First-principles data

When YInAlGaO6 (R3) (+0.5% biaxial strain in the (0001) plane) is calculated with r2SCAN meta-GGA, the mean atomic volume is 10.7 Å3/atom.